Calculated properties

At the r²SCAN level, W at a (11-23)[1-100] STGB in hcp Ru (replacing Ru, 1.21 solute atoms per nm²) shows a shortest tungsten-ruthenium distance of 2.65 Å, a q_Bader(W solute) of 0.86 e and an increase in normal expansion over the pure, solute-free grain boundary of 0.01 Å.